When an F atom (in ClF; bonded to Cl) of reacted ClF3 (split into ClF2 (on In and O) and F (on In)) on In2O3(111) (bixbyite, clean surface) (adsorbed at a surface density of 0.56 × 10¹⁴ per cm²) is calculated with HSE06 ΔSCF on r2SCAN+rVV10 geometries (remark: its lab check passed, but had no case like this; other products may be lower; less sure, as electrons probably drifted into a level that the hole pulls down), the core-level F 1s binding energy (from the vacuum level of the adsorbate-free surface, calibrated to one measured line) is 690.67 eV.
We ran HSE06 ΔSCF on r2SCAN+rVV10 geometries on an F atom (bonded to Mo; F-Mo 1.84 Å; one of 2 alike) of intact adsorbed MoF6 on hydroxylated monoclinic HfO2(001), with 7.6 bridging OH per nm² (coverage 0.95 per nm²) (remark: its lab check passed, but had no case like this; at best metastable, as a reacted form is lower; less sure, as electrons probably drifted into a level that the hole pulls down) and found that its core-level F 1s binding energy (from the vacuum level of the adsorbate-free surface, calibrated to one measured line) is 690.34 eV.
We ran r2SCAN ΔSCF on r2SCAN+rVV10 geometries on an F atom (in F4W; bonded to W, and to Ti of the surface; one of 4 alike) of the adsorbed product of the step WF5* → WF4* + F* (earlier: WF6 dissociates at its bond to F) on clean TiN(100) slab (adsorbed at a surface density of 0.86 × 10¹⁴ per cm²) (remark: its lab check passed, but had no case like this; the product may have lower forms) and found that its core-level F 1s binding energy (from the Fermi level, calibrated to one measured line) is 685.16 eV.
When an F atom (bonded to C, and to Zr of the surface) of intact adsorbed CHF3 on pristine monoclinic ZrO2(-111) (adsorbed at a surface density of 0.75 × 10¹⁴ per cm²) is calculated with r2SCAN ΔSCF on r2SCAN+rVV10 geometries (remark: its lab check passed, but had no case like this), the core-level F 1s binding energy (from the vacuum level of the adsorbate-free surface, calibrated to one measured line) is 693.74 eV.
We ran HSE06 ΔSCF on r2SCAN+rVV10 geometries on an F atom (bonded to B; one of 3 alike) of intact adsorbed BF3 on dimerized (100) face of Si0.5Ge0.5, each dimer carrying OH on its silicon atom and H on its germanium atom, with the OH groups zigzagging from side to side along the row (adsorbed at a surface density of 0.82 × 10¹⁴ per cm²) (remark: its lab check passed, but had no case like this; one random arrangement of the alloy) and found that its core-level F 1s binding energy (from the vacuum level of the adsorbate-free surface, calibrated to one measured line) is 690.64 eV.
We ran HSE06 ΔSCF on r2SCAN+rVV10 geometries on an F atom (bonded to C; F-C 1.37 Å; one of 4 alike) of intact adsorbed hexafluorobutadiene on bare GaAs(110) (coverage 0.74 per nm²) (remark: its lab check passed, but had no case like this) and found that its core-level F 1s binding energy (from the vacuum level of the adsorbate-free surface, calibrated to one measured line) is 691.62 eV.
We ran LAK ΔSCF on r2SCAN geometries on an added F atom (bonded to 1 Ti at 2.08 Å and 2 Zr at 2.14 to 2.64 Å; 2.0 Å into the monoclinic ZrO2(010) from the electrode's outer plane) at F on O's site (2.0 Å into the monoclinic ZrO2(010) from the electrode's outer plane) in a stack of m-phase ZrO2(010) film between TiN(001) contacts with 5.5 added oxygen atoms per square nanometer (remark: atoms' shifts narrowly missed their lab check; one small model of the interface; the oxide's binding energies are probably too high) and found that its core-level F 1s binding energy (from the Fermi level, calibrated to one measured line) is 685.42 eV.
When a surface F atom (bonded to Al; level with the adsorbate-free surface's top heavy atom; one of 3 alike) beside intact adsorbed EtOH on AlN(0001) with 3/4 ML of F (1 ML = one per top-layer Al atom) (adsorbed at a surface density of 1.00 × 10¹⁴ per cm²) is calculated with r2SCAN ΔSCF on r2SCAN+rVV10 geometries (remark: its lab check passed, but had no case like this; the slab has an unscreened polarization field; the slab's own field lowers the top's lines by roughly 0.55 eV against the substrate's; a bond of the surface opens), the core-level F 1s binding energy (from the vacuum level of the adsorbate-free surface, calibrated to one measured line) is 690.59 eV.